Computed values

Task: estimate the harmonic transition-state theory on RPBE//rev-vdW-DF2 result for the reaction star-C4* → CCC* + C* on Al/Ni-terminated NiAl(110) (star-C4: three bare carbon atoms around a fourth).
Answer: log10(k_f/s⁻¹) at 200 °C 4.7, log10(k_f/s⁻¹) at 300 °C 6.2, log10(k_f/s⁻¹) at 400 °C 7.3 and log10 of the backward rate constant in site⁻¹ s⁻¹ at 300 °C and unit coverages -4.4

Q: What does RPBE ΔSCF on r²SCAN+rVV10 geometries give for an N atom (bonded to N) of intact adsorbed N2 on bare (111)-oriented rhodium surface (θ = 1.01 nm⁻²) (remark: not checked against measurements)?
A: The N 1s core-electron binding energy shift (ΔCEBE) from N-bound N in N2 vapor, vacuum-referenced by adding the adsorbate-free surface's work function is -5.90 eV.